Simulation summary

Measurements on BaO2 (I4/mmm) find a density of 5.43 g/cm³ (tetragonal). Within PBE0, tetragonal BaO2 (I4/mmm) is found to have a computed smallest direct band-gap energy E_g,dir of 4.48 eV, a mass density of 5.67 g/cc and a ΔE vs. competing phases of -207 meV per atom.
Cu2InAlSe4 (I-4) was studied in HSE06 hybrid DFT, where its computed smallest direct band-gap energy E_g,dir equals 1.47 eV.
Within HSE06 hybrid DFT, La5Os2O12 (C2/m) is found to have a computed smallest direct band-gap energy E_g,dir of 1.27 eV, a mass density of 7.37 g/cc and a ΔE vs. competing phases of 31 meV per atom.
Cs2Na2B10O17 (C2/c) was studied in HSE06 hybrid DFT, where its computed smallest direct band-gap energy E_g,dir equals 6.49 eV.
Within HSE06 hybrid DFT, Ra5Ta4O15 (P-3m1) is found to have a computed smallest direct band-gap energy E_g,dir of 4.65 eV and a computed fundamental gap including spin–orbit effects of 4.45 eV.
Within r2SCAN+U, NaGdCu6O8 (Pm-3) is found to have a computed smallest direct band-gap energy E_g,dir of 1.21 eV.
Mn2In2O7 (Fd-3m) was studied in HSE06 hybrid DFT, where its computed smallest direct band-gap energy E_g,dir equals 3.13 eV and its computed fundamental gap including spin–orbit effects equals 2.63 eV.
ZnSb2O4 (P42/mbc) was studied in HSE06 hybrid DFT, where its computed smallest direct band-gap energy E_g,dir equals 3.75 eV, its mass density equals 5.60 g/cc and its ΔE vs. competing phases equals 6 meV per atom.
ordered ZnSe0.25S0.75 (R3m) was studied in HSE06 hybrid DFT, where its computed smallest direct band-gap energy E_g,dir equals 2.64 eV, its mass density equals 4.37 g/cc and its ΔE vs. competing phases equals 10 meV per atom.
Within HSE06 hybrid DFT, SrCeO3 (R3c) is found to have a computed smallest direct band-gap energy E_g,dir of 4.18 eV.
BiTiO4 (P-1) was studied in HSE06 hybrid DFT, where its computed smallest direct band-gap energy E_g,dir equals 2.05 eV and its computed fundamental gap including spin–orbit effects equals 1.96 eV.
ZnSnSbP (I212121) was studied in HSE06 hybrid DFT, where its computed smallest direct band-gap energy E_g,dir equals 0.51 eV.
Gd3AlO6 (Cmc21) was studied in HSE06 hybrid DFT, where its computed smallest direct band-gap energy E_g,dir equals 5.93 eV.
SrGaSbO5 (C2/c) was studied in HSE06 hybrid DFT, where its computed smallest direct band-gap energy E_g,dir equals 4.14 eV and its computed fundamental gap including spin–orbit effects equals 4.13 eV.
MgGa2GeN4 (I-42m) was studied in HSE06 hybrid DFT, where its computed smallest direct band-gap energy E_g,dir equals 3.45 eV, its computed fundamental gap including spin–orbit effects equals 3.44 eV, its mass density equals 5.27 g/cc and its ΔE vs. competing phases equals 26 meV per atom.
Ba6ZrO8 (Fm-3m) was studied in r2SCAN+rVV10, where its computed smallest direct band-gap energy E_g,dir equals 2.88 eV.
Within HSE06 hybrid DFT, SnVO4 (Cmmm) is found to have a computed smallest direct band-gap energy E_g,dir of 2.92 eV and a computed fundamental gap including spin–orbit effects of 2.75 eV.
Within HSE06 hybrid DFT, Ag4CuBr5 (R3m) is found to have a computed smallest direct band-gap energy E_g,dir of 2.00 eV.
AgCd2InS4 (Pmn21) was studied in HSE06 hybrid DFT, where its computed smallest direct band-gap energy E_g,dir equals 1.87 eV.
Within HSEsol, Ag2BeSiTe4 (I-42m) is found to have a computed smallest direct band-gap energy E_g,dir of 0.95 eV, a computed fundamental gap including spin–orbit effects of 0.58 eV, a mass density of 5.81 g/cc and a ΔE vs. competing phases of 61 meV per atom.
Bi6MoO12 (R-3) was studied in HSE06 hybrid DFT, where its computed smallest direct band-gap energy E_g,dir equals 2.89 eV and its computed fundamental gap including spin–orbit effects equals 2.37 eV.
K2MgO2 (Ibam) was studied in r2SCAN meta-GGA, where its computed smallest direct band-gap energy E_g,dir equals 3.76 eV.
InGaSeS (P-3m1) was studied in HSE06 hybrid DFT, where its computed smallest direct band-gap energy E_g,dir equals 1.70 eV.
Within r2SCAN+U, SrCo2(AsO4)2 (P-3) is found to have a computed smallest direct band-gap energy E_g,dir of 3.22 eV.